{"compound": "Ca2ZrSi4O12", "space_group": "P21/m", "method": "r2SCAN", "n-type DOS effective mass [m0]": 1.9, "effective conduction band density of states (300 K) [per cm³]": 6.7e+19, "ΔE to next CB [eV]": 0.02, "effective hole mass [m0]": 4.7, "mh* (DOS) [m0]": 5.5, "Nv at 300 K [per cm³]": 3.3e+20}
{"compound": "Rb₂Mn₂(SO₄)₃ langbeinite", "method": "r2SCAN+U", "n-type DOS effective mass [m0]": 0.50, "effective conduction band density of states (300 K) [per cm³]": 8.9e+18, "energy difference from the first conduction band to the next with the same spin [eV]": 0.19, "effective hole mass [m0]": 34, "mh* (DOS) [m0]": 14, "Nv at 300 K [per cm³]": 1.3e+21}
{"compound": "RbCdAlF₆", "space_group": "Imma, no. 74", "method": "r2SCAN", "n-type DOS effective mass [m0]": 0.63, "effective conduction band density of states (300 K) [per cm³]": 1.3e+19, "ΔE to next CB [eV]": 2.66, "effective hole mass [m0]": 4.1, "mh* (DOS) [m0]": 8.9, "Nv at 300 K [per cm³]": 6.6e+20}
{"compound": "CsCuHfSe₂S", "space_group": "Cmcm, no. 63", "method": "r2SCAN+rVV10", "n-type DOS effective mass [m0]": 1.8, "effective conduction band density of states (300 K) [per cm³]": 5.8e+19, "ΔE to next CB [eV]": 0.00, "effective hole mass [m0]": 0.58, "mh* (DOS) [m0]": 1.1, "Nv at 300 K [per cm³]": 2.9e+19}